Computed values

crystal	symmetry	method	nearest-neighbour Pd–O distance [Å]	nearest-neighbour Cu–O distance [Å]
Cu2Pd3O8	#12	r²SCAN+U	1.96	2.00